(110)-oriented tetragonal CGeSi$_2$ surface (I$\bar{4}$2d), thickness t = 8.8 Å | PBEsol | E$_{surf}$: 1.59 J/m^2